According to r²SCAN, Ca$_{2}$NiPdGe$_{2}$ in No. 115 has a bulk modulus B of 65 GPa.